First-principles data

At the vdW-DF3-opt2 level, rhombohedral bismuth [R-3m] shows a unit cell dimension a of 4.566 angstrom and a c lattice constant of 11.836 angstrom. As measured, it has a = 4.537, c = 11.838 Å (trigonal, hexagonal axes).